Calculated properties

Formula  Space group  System  Theory  Remark  Result
SnZn2Se4  P-42m  -  DFT (PBEsol)  -  hole conductivity effective mass (directional harmonic mean) 0.193 m_0; median of the energy distribution of optical transitions 4.245 eV
BiAs7Se12  Pm  -  DFT-LDA  doubtful  hole conductivity effective mass (directional harmonic mean) 1.680 m_0
RbBrF2  R-3m  -  optB88-vdW  -  hole conductivity effective mass (directional harmonic mean) 2.872 m_0
Ta3KRb2O9  P3m1  -  HSE06 hybrid DFT  doubtful  hole conductivity effective mass (directional harmonic mean) 1.400 m_0
Sb2S3  P21/m  sheet, 2 layers  r2SCAN+rVV10  -  hole conductivity effective mass (directional harmonic mean) 0.263 m_0
SnGeS2Se2  P1  -  BEEF-vdW  doubtful  hole conductivity effective mass (directional harmonic mean) 0.632 m_0
Be2SrPAs  I4mm  -  DFT-LDA  -  hole conductivity effective mass (directional harmonic mean) 0.185 m_0
BiCd2SbO6  R3  -  DFT (PBEsol)  -  hole conductivity effective mass (directional harmonic mean) 2.200 m_0; G_VRH 38.58 GPa; modulus of elasticity (Hill average) 104.4 GPa; second-order elastic constant C11 216.1 GPa; second-order elastic constant C12 129.5 GPa; second-order elastic constant C13 77.06 GPa